Calculations on an O atom (bonded to 2 In and 1 Ga at 1.93 to 2.18 Å) in a-InGaZnO₄ (undefected host, quenched structure no. 7) with LAK on r²SCAN geometries (remark: such values missed their lab check; a learned potential made the glass) yield a ¹⁷O C_Q of 4.11 MHz.